{"formula": "Sc3Au2CuZn3", "sg": "P-62m", "case": "(10-10) surface, 6.1 Å film", "xc": "r²SCAN+SOC", "work function Φ [eV]": 3.51}
{"formula": "CaScSe2", "sg": "No. 129", "case": "(100) facet, 7.9 Å thick film", "xc": "r²SCAN+rVV10", "work function Φ [eV]": 2.76}